{"compound": "Hg3Zn3Se4Te2", "space_group": "Cm", "system": "neutral vacancy on the Te sublattice (next to 2 Hg and 2 Zn), 36-atom cell, from the pure elements", "method": "LDA", "remark": "doubtful: it includes the strain energy of another functional's geometry", "ΔE_f [eV]": 2.06}